Computed values

We ran DFT-PBEsol on trigonal TlGaPAs(11-20) surface [P3m1, #156] (8.2 Å thick film) and found that its surface energy is 0.34 J/m2. When SnSi3O8 [C2/m] is calculated with DFT-PBEsol, the hole mass (harmonic mean over directions) is 1.309 m_e.